Q: What does PET-OMat-S (machine-learned potential) give for the (010) surface of Tl4SSe (space group C2/m) (6.5 Å film)?
A: The γ<sub>surf</sub> is 0.19 J/m².

Q: What does PBEsol give for Ti<sub>2</sub>Ag<sub>3</sub>(110) surface (space group No. 129) (7.1 Å thick)?
A: The γ<sub>surf</sub> is 1.59 J/m².

Q: What does PET-MAD-S 1.6 (machine-learned potential) give for Pd<sub>2</sub>CuIn(11-20) surface (space group No. 156) (4.4 Å thick)?
A: The γ<sub>surf</sub> is 1.11 J/m².

Q: What does r2SCAN+rVV10 give for Ga<sub>4</sub>AlAs<sub>4</sub>Sb(11-20) surface (space group No. 160) (8.1 Å thick)?
A: The γ<sub>surf</sub> is 0.77 J/m².

Task: estimate the HSE06 result for Ta<sub>3</sub>W<sub>2</sub>Mo(11-20) surface (space group No. 156) (9.1 Å thick) (remark: doubtful: it includes the strain energy of another functional's geometry).
Answer: γ<sub>surf</sub> 3.01 J/m²

Task: estimate the PET-OMat-S (machine-learned potential) result for LaY<sub>4</sub>Al<sub>2</sub>(10-11) surface (space group No. 166) (4.5 Å thick).
Answer: γ<sub>surf</sub> 1.17 J/m²

Q: What does PBEsol+SOC give for MgMnAu<sub>2</sub>(110) surface (space group No. 123) (4.5 Å thick)?
A: The γ<sub>surf</sub> is 1.13 J/m².

Task: estimate the HSE06 result for cubic potassium hexafluorogermanate(110) surface (8.7 Å thick).
Answer: γ<sub>surf</sub> 0.16 J/m²

Q: What does r2SCAN+rVV10 give for NiV<sub>2</sub>Se<sub>4</sub>(010) surface (space group No. 12) (6.7 Å thick) (remark: doubtful: it includes the strain energy of another functional's geometry)?
A: The γ<sub>surf</sub> is 0.82 J/m².

Task: estimate the HSE06 result for Mg<sub>5</sub>Pt<sub>3</sub>(100) surface (space group No. 140) (10.2 Å thick) (remark: doubtful: it includes the strain energy of another functional's geometry).
Answer: γ<sub>surf</sub> 1.29 J/m²

Q: What does HSE06 give for La<sub>3</sub>AgO<sub>6</sub>(110) surface (space group No. 10) (6.4 Å thick)?
A: The γ<sub>surf</sub> is 0.65 J/m².

Task: estimate the PET-OMAD-S (machine-learned potential) result for the (100) surface of LaRu2SiAs (space group I4mm) (10.5 Å film).
Answer: γ<sub>surf</sub> 1.78 J/m²

Q: What does PBEsol give for delta-Pd<sub>2</sub>Al<sub>3</sub>(10-10) surface (space group No. 164) (18.2 Å thick)?
A: The γ<sub>surf</sub> is 1.99 J/m².

Task: estimate the MS-PBEl result for MoCr(110) surface (space group No. 221) (8.4 Å thick) (remark: doubtful: it includes the strain energy of another functional's geometry).
Answer: γ<sub>surf</sub> 3.19 J/m²

Task: estimate the PBEsol result for Ta<sub>5</sub>Ru(100) surface (space group No. 12) (4.8 Å thick).
Answer: γ<sub>surf</sub> 3.33 J/m²

Q: What does PET-OMat-S (machine-learned potential) give for the (10-10) surface of CaAg2Ga (space group R-3m) (5.2 Å film)?
A: The γ<sub>surf</sub> is 0.57 J/m².

Q: What does PET-OMAD-S (machine-learned potential) give for BaSrCu<sub>2</sub>Si<sub>2</sub>(11-20) surface (space group No. 164) (6.1 Å thick)?
A: The γ<sub>surf</sub> is 0.88 J/m².

Q: What does r2SCAN give for CuPt-ordered In<sub>2</sub>PAs(11-20) surface (4.2 Å thick)?
A: The γ<sub>surf</sub> is 0.52 J/m².

Q: What does PET-MAD-S 1.6 (machine-learned potential) give for YGe(001) surface (space group No. 141) (10.6 Å thick)?
A: The γ<sub>surf</sub> is 1.02 J/m².

Q: What does HSE06 give for the (100) surface of GaAl2As3 (space group Pmn21) (12.1 Å film)?
A: The γ<sub>surf</sub> is 0.77 J/m².

Q: What does r2SCAN give for In<sub>3</sub>Te(110) surface (space group No. 123) (11.1 Å thick)?
A: The γ<sub>surf</sub> is 0.27 J/m².

Q: What does EAM (force field) give for Ta<sub>3</sub>WMo<sub>8</sub>(001) surface (space group No. 71) (4.8 Å thick)?
A: The γ<sub>surf</sub> is 2.34 J/m².

Task: estimate the LDA result for Lu<sub>2</sub>Zr<sub>2</sub>O<sub>7</sub>(110) surface (space group No. 12) (10.9 Å thick) (remark: doubtful: it includes the strain energy of another functional's geometry).
Answer: γ<sub>surf</sub> 1.42 J/m²

Q: What does HSE06 give for the (11-20) surface of MgTi3O6 (space group R-3) (7.7 Å film)?
A: The γ<sub>surf</sub> is 1.23 J/m².

Task: estimate the PET-MAD-S 1.6 (machine-learned potential) result for ScSnTe(001) surface (space group No. 129) (8.8 Å thick).
Answer: γ<sub>surf</sub> 0.38 J/m²

Task: estimate the mBEEF result for Sr<sub>2</sub>GeNAs(010) surface (space group No. 11) (7.9 Å thick) (remark: doubtful: it includes the strain energy of another functional's geometry).
Answer: γ<sub>surf</sub> 0.45 J/m²

Q: What does PBEsol give for the (110) surface of Rh3CoGa4 (space group P4/mmm) (6.3 Å film)?
A: The γ<sub>surf</sub> is 1.58 J/m².

Q: What does PET-OMat-S (machine-learned potential) give for the (10-11) surface of Sr4Te3 (space group R-3m) (11.9 Å film)?
A: The γ<sub>surf</sub> is 0.54 J/m².

Q: What does MACE-MPA-0 (machine-learned potential) give for Co<sub>2</sub>SnGe(010) surface (space group No. 14) (9.4 Å thick)?
A: The γ<sub>surf</sub> is 1.41 J/m².

Task: estimate the PBEsol result for Fe<sub>2</sub>Ir(001) surface (space group No. 63) (4.0 Å thick) (remark: not the ground state).
Answer: γ<sub>surf</sub> 2.77 J/m²

Task: estimate the HSE06 result for TiTaNbIr(110) surface (space group No. 216) (13.4 Å thick) (remark: doubtful: it includes the strain energy of another functional's geometry).
Answer: γ<sub>surf</sub> 2.54 J/m²

Q: What does r2SCAN+rVV10 give for the (11-20) surface of CoNiSn4 (space group R-3m) (4.3 Å film) (remark: doubtful: it includes the strain energy of another functional's geometry)?
A: The γ<sub>surf</sub> is 1.09 J/m².